DFT results

[r2SCAN+rVV10] C₂₀H₁₄N₄O₄ [P1̄, no. 2]: hole mass 3° off [11̄1̄] = 0.85 m0, hole mass 20° off [111̄] = 15 m0, hole mass 19° off [101] = 26 m0
[r2SCAN+U] WNb₃Ba₂O₁₂ [R3̄m, no. 166]: effective hole mass parallel to the ab plane = 13 m0, effective mass of holes in the c direction = 25 m0
[DFT-r2SCAN] aluminum orthophosphate-31 [R3̄, no. 148]: effective hole mass parallel to the ab plane = 27 m0, effective mass of holes in the c direction = 10 m0
[r2SCAN+rVV10] KBa4Cl10 [C2/m]: hole effective mass mh* at 4° from [100] = 15 m0, hole effective mass along the b axis = 37 m0
[r2SCAN+rVV10] In₂PmKI₆ [R3, no. 146]: effective hole mass parallel to the ab plane = 0.85 m0, effective mass of holes in the c direction = 1.8 m0
[r2SCAN+rVV10] indium monoarsenide (InAs) [P4₂/mnm, no. 136]: effective hole mass parallel to the ab plane = 0.51 m0, effective mass of holes in the c direction = 0.88 m0 [expt.: InAs (F-43m): hole mass 0.4 m_e, hole mass 0.4 m_e (averaged)]
[DFT-r2SCAN] Cd₂La₂SbPO₂ [P4mm, no. 99]: effective hole mass parallel to the ab plane = 0.27 m0, effective mass of holes in the c direction = 1.8 m0
[DFT-r2SCAN] Mo₂GaRbO₈ [P3̄m1, no. 164]: effective hole mass parallel to the ab plane = 2.8 m0, effective mass of holes in the c direction = 9.4 m0
[r2SCAN+rVV10] CsBBr3 [Pnnm]: effective hole mass parallel to a = 1.7 m0, effective mass of holes in the c direction = 10 m0, hole effective mass along the b axis = 24 m0
[DFT-r2SCAN] Na₄Cr₂O₈·3H₂O [Fdd2, no. 43]: effective hole mass parallel to a = 9.6 m0, effective mass of holes in the c direction = 17 m0
[r2SCAN+rVV10] CdBr [C2/m, no. 12]: hole effective mass mh* at 9° from [100] = 1.1 m0, hole effective mass along the b axis = 2.3 m0, valence-band hole effective mass at an angle of 9° to the reciprocal axis c* = 3.8 m0
[DFT-r2SCAN] NaRbCsF₃ [P2₁/m, no. 11]: hole effective mass mh* at 2° from [100] = 3.0 m0, hole effective mass along the b axis = 7.1 m0, valence-band hole effective mass at an angle of 2° to the reciprocal axis c* = 34 m0